DFT results

compound  system  method  remark  result
Cl-precovered Rh(111) (7.0 × 10¹⁴ Cl cm⁻²): H₂* → 2 H*  1.01 nm² cell  optB88-vdW//rev-vdW-DF2  the same calculation in rev-vdW-DF2 missed its lab check on clean surfaces' barriers; it binds differently on the clean surface  energy of the transition state less that on the clean surface, both relative to the gas 0.61 eV
underdense amorphous InGaZnO₄ of density 4.75 g/cm³  O atom (bonded to 1 In, 1 Ga and 2 Zn; 2.67 Å from the defect) at an O vacancy (charge +2; the missing O was bonded to 2 In, 1 Ga and 1 Zn; nearest metals Ga at 2.1 Å, In at 2.2 Å, In at 2.7 Å, Zn at 2.9 Å and Ga at 3.1 Å)  HSE06 on r2SCAN geometries  such values missed their lab check; a learned potential made the glass; includes a lasting rearrangement of the glass  quadrupole coupling C_Q of ¹⁷O 2.06 MHz